Simulation summary

According to RPBE//r2SCAN+rVV10, the reaction Ga* + 3 F* + 3 SiCl4(g) → Ga vacancy + GaCl3(g) + 3 SiFCl3(g) at a top Ga atom (originally bonded to 3 F and 2 O) on fluorinated β-Ga₂O₃ (010) surface with an F coverage of 11.6 nm⁻² (1.37 nm² slab cell) (remark: r2SCAN+rVV10 missed its lab check on which materials etch; the surface is metastable, as it has a lower form) has an energy of the overall reaction per atom removed of -0.26 eV. According to HSE06-D3(BJ)//r2SCAN+rVV10, the reaction Al* + 3 F* + 3 HI(g) → Al vacancy + AlI3(g) + 3 HF(g) at a top Al atom (originally bonded to 3 F and 3 O) on fluorinated α-Al₂O₃ (0001) surface with an F coverage of 10.2 nm⁻² (after surface restructuring, in a cell of 1.37 nm²) (remark: r2SCAN+rVV10 missed its lab check on which materials etch; the starting site has a lower form; the surface has many rebuilt forms, and lower ones may exist) has an energy of the overall reaction per atom removed of 5.10 eV. According to r2SCAN+rVV10, the etch reaction ZrF4(s) + C2H6(g) → ZrF3(C2H5)(g) + HF(g) of bulk solid ZrF₄ (C2/c) has an energy of the overall reaction per atom removed of 5.03 eV. According to r2SCAN+rVV10, the reaction Hf* + 4 F* + 2 H(Me2amd)(g) → Hf vacancy + HfF2(Me2amd)2(g) + 2 HF(g) (Me2amd = N,N'-dimethylacetamidinate) at a top Hf atom (originally bonded to 5 F and 1 O) on non-crystalline HfO₂ with 6.7 F atoms per square nanometre (1.19 nm² slab cell) (remark: this method missed its lab check on which materials etch; one patch of a glass that a learned potential made; the surface is metastable, as it has a lower form) has an energy of the overall reaction per atom removed of 4.96 eV.